Simulation summary

According to G0W0@ωB97X-D3(BJ)//ωB97X-D3(BJ), gaseous AgCl(N2) (name: chloro(dinitrogen)silver) (remark: not checked against measurements) has an EB of occupied level 7 (numbered from the HOMO, degenerate levels grouped) of 21.5 eV, an EB of occupied level 8 (numbered from the HOMO, degenerate levels grouped) of 22.9 eV and an EB of occupied level 9 (numbered from the HOMO, degenerate levels grouped) of 36.8 eV.

At the DFT-r2SCAN level, the Al_Y-Al_Y associate in cubic Y2O3 (charge 0, C1 symmetry, local vibrational mode: the 3rd highest of 3, mostly of atoms other than the defect's Al and Al) (remark: its lab check passed, but had no case like this; the structure may be metastable in r2SCAN; may lie within the host's longitudinal optical band) shows a harmonic frequency ω of 637 1/cm.

At the RPBE level, a single Sb atom adsorbed at a close-packed step of W(110) (remark: the same calculation in r2SCAN+rVV10 missed its lab check on barriers) shows an upper-terrace diffusion barrier (hopping) of 0.622 eV, a hop barrier for an adatom attached at the step's foot, moving along the step of 0.469 eV, a step-edge crossing barrier for a downward hop, referenced to the adatom at the upper edge of 0.687 eV, an ES barrier for descent by hopping, E_saddle(step) − E_saddle(terrace) of 0.311 eV, an exchange barrier for interlayer transport down the step, measured from the upper-edge site of 1.587 eV and an additional step-edge barrier for exchange descent, taken as descent saddle energy minus terrace saddle energy of 1.211 eV.

At the DFT-HSE06 level, C_Si–H complex near the SiO2/Si(001) interface (model 3) (3.6 Å on the silicon side of interface no. 1) (remark: one site in one model) shows a total spin magnetic moment (q = 0) of 1 μ_B and a largest local magnetic moment by Hirshfeld analysis, on Si, charge state 0 of 0.49 μ_B.

According to CCSD(T)//ωB97X-D3(BJ), the gas-phase abstraction SiHCl3 + GeH3 → SiHCl2 + GeH3Cl has a ΔrH(298 K) of 55.1 kJ/mol.

According to RPBE on r²SCAN geometries, Zn migration by the vacancy mechanism in Ti3SiC2 (P63/mmc) (on Si's site, paired with a vacancy of Si) (remark: the same calculation in r2SCAN missed its lab check) has an extrinsic diffusion activation energy (fixed vacancy concentration) of 0.80 eV.

According to DFT-r2SCAN, the H_i-Ge_La associate in A-La2O3 (in the q = +2 charge state) (remark: such values missed their lab check, which had only other elements) has a La 3d binding energy shift relative to defect-free bulk in the initial-state approximation (single atom 3.2 Å from the defect centre) of 0.40 eV, a La 3d binding energy shift relative to defect-free bulk in the initial-state approximation (single atom 3.3 Å from the defect centre) of 0.41 eV, a La 3d binding energy shift relative to defect-free bulk in the initial-state approximation (single atom 3.5 Å from the defect centre) of 0.26 eV, a La 3d binding energy shift relative to defect-free bulk in the initial-state approximation (single atom 3.6 Å from the defect centre) of 0.22 eV, a La 3d binding energy shift relative to defect-free bulk in the initial-state approximation (single atom 4.0 Å from the defect centre) of 0.31 eV and a La 3d binding energy shift relative to defect-free bulk in the initial-state approximation (single atom 4.6 Å from the defect centre) of 0.32 eV.

At the RPBE level, diffusion of the pair of substitutional W and a vacancy on Cu sites in bulk θ-CuAl2 (remark: not checked against measurements; the defect's lowest form includes an antisite, and might come apart; a path might leave an antisite behind) shows a diffusion barrier of 0.83 eV.